Computed values

With DFT (LDA), we obtain for a sheet of Bi2Te3 (space group R-3m) (2 layers) a mean electron effective mass of 0.08 m_e.
Calculations on LaYAl2O6 (lanthanum yttrium aluminum oxide) (space group R32, No. 155) with DFT-PBEsol yield a mean electron effective mass of 1.31 m_e.